Simulation summary

Al3SbAs2 (Imm2); revPBE; VRH shear modulus G 35.93 GPa; VRH-averaged elastic modulus E 89.27 GPa; Poisson's ratio from the Hill-averaged bulk and shear moduli 0.242; calculated Vickers hardness (empirical relation) 5.425 GPa; aggregate compressional wave velocity V_P 5.338 km s⁻¹
hexagonal Mo3 Se8 Ti1 (P-6m2); hybrid DFT (HSE06) (remark: doubtful: the gap is so narrow that the bands may be crossed or inverted); calculated minimum direct band gap 1.219 eV
cubic Ag1 Cl6 K2 Lu1 (Fm-3m), at p = 4 GPa; HSE06+D3(BJ)-ATM; calculated VBM–CBM gap 5.0 eV
hexagonal Cd2 Mg1 S3 (P63mc), (10-10) biaxial strain, ε = -1%; PET-MAD-S 1.6 (machine-learned potential); energy difference ΔE with respect to the unstrained lattice 1.097 meV atom⁻¹; avg. in-plane stress (+ = tension) -0.739 GPa
TiIrCoNi (Pmmm); DFT (LDA); density of electronic states g(E) within roughly 0.2 eV on either side of the Fermi level 0.929 states/eV per atom; average Fermi velocity 2.925 10⁵ m/s; spin polarization near the Fermi level 4.07 %; largest local magnetic moment (spin contribution) 0.224 μ_B
orthorhombic B2 Co1 Fe1 (Pmn21), (001) biaxial strain, ε = +1.5%; PET-OMat-S (machine-learned potential); energy difference ΔE with respect to the unstrained lattice 5.047 meV atom⁻¹; avg. in-plane stress (+ = tension) 6.715 GPa
cubic N1 Pr1 (Fm-3m); DFT (PBE); elastic constant C12 69.45 GPa; elastic constant C44 66.92 GPa; largest local magnetic moment (spin contribution) 1.763 μ_B; Poisson's ratio from the Hill-averaged bulk and shear moduli 0.255; aggregate compressional wave velocity V_P 5.172 km s⁻¹; transverse wave speed c_T in a polycrystalline solid 2.967 km s⁻¹
Al4NSb3 (Cmmm); DFT (PBEsol) (remark: doubtful: it relaxed to a cell whose proportions differ from the given one's by over 8%); density of electronic states g(E) within roughly 0.2 eV on either side of the Fermi level 0.423 states/eV per atom
rock-salt RbI (Fm-3m), at p = 1 GPa; GW (G₀W₀@PBE); calculated minimum direct band gap 5.971 eV; vs experimental value: RbI (rocksalt, Fm-3m) at ambient pressure: band gap = 6.1 eV
monoclinic C5 W6 (C2/m); DFT (LDA); min. W–1NN distance 2.112 Å; maximum first-shell bond length around tungsten 2.265 Å
cubic Ir2 Mg1 Sn1 (Fm-3m); DFT (PBEsol); density of electronic states g(E) within roughly 0.2 eV on either side of the Fermi level 0.469 states/eV per atom; average Fermi velocity 3.360 10⁵ m/s
cubic S3 W1 (Pm-3m), under biaxial strain of +4.5% in the (001) plane, other dimensions fixed; optB88-vdW (remark: without LO-TO splitting); ω_max(Γ) 326 1/cm